Calculated properties

Calculations on La6IrO12 in R-3 with MGGAC (remark: doubtful) yield an electron band mass of 3.92 m_e.

With r2SCAN, we obtain for K2Na2SnO4 in C2/m, No. 12 an electron band mass of 0.39 m_e.

With r²SCAN+D3(BJ), we obtain for Y2In2SeS5 in Cm an electron band mass of 0.22 m_e.

Calculations on Mg2InSbO6 in R3 with r2SCAN yield an electron band mass of 0.33 m_e.

Calculations on Nb3ReS8 in R3m with r²SCAN+D3(BJ) yield an electron band mass of 1.43 m_e.

Calculations on BaSr3Mg2P4 in Cm, No. 8 with PBEsol yield an electron band mass of 0.41 m_e.

With SOGGA, we obtain for Pb2AlNbO6 in Fm-3m an electron band mass of 0.55 m_e.

Calculations on MgCd2SeSTe in Cm with LDA yield an electron band mass of 0.11 m_e.

With BLYP, we obtain for CaSn2Te3 in P-3m1, No. 164 an electron band mass of 0.18 m_e.

With BEEF-vdW, we obtain for Ba2SrO3 in Immm, No. 71 an electron band mass of 0.54 m_e.

With r2SCAN, we obtain for NaIn3P2S2 in P-4m2, No. 115 an electron band mass of 0.15 m_e.

With PBEsol, we obtain for InGaScP3 in P63mc, No. 186 (remark: doubtful) an electron band mass of 0.51 m_e.

With r2SCAN, we obtain for TiSi4C5 in P3m1 an electron band mass of 0.48 m_e.

Calculations on CaAgTeI in R-3m, No. 166 with r²SCAN+D3(BJ) yield an electron band mass of 0.32 m_e.

Calculations on SrCu2GeS3Se in P1, No. 1 with MS0 yield an electron band mass of 0.48 m_e.

Calculations on half-Heusler NbIrGe with AM05+SOC yield an electron band mass of 0.22 m_e.

Calculations on Zn2GeSiN4 in I-42m with HSE06 yield an electron band mass of 0.28 m_e.

With r2SCAN, we obtain for Ag2SiTe3 in P21/c, No. 14 an electron band mass of 0.49 m_e.

With mBJ, we obtain for ZnAlAsSe in R3m, No. 160 an electron band mass of 0.18 m_e.

With N12, we obtain for KTl2TaSe4 in I-42m, No. 121 an electron band mass of 1.17 m_e.

With r²SCAN+D3(BJ)-ATM, we obtain for CdGa4P4Se in R3m, No. 160 (remark: doubtful) an electron band mass of 0.18 m_e.

With PBEsol, we obtain for Cd2MgZn3S6 in P1, No. 1 an electron band mass of 0.17 m_e.

With LDA, we obtain for K2Li2SeS in Imma, No. 74 an electron band mass of 0.30 m_e.

Calculations on Sr2CdBiSb in Cmc21 with PBEsol (remark: doubtful: the gap is so narrow that the bands may be inverted) yield an electron band mass of 0.04 m_e.